Simulation summary

Crystal; Symmetry; System; Functional; Remark; Enthalpy relative to the pyrite structure [meV/atom]
PdTe2 (palladium ditelluride); Pbca, No. 61; pressurized to 1 GPa; PBEsol; doubtful; -5.570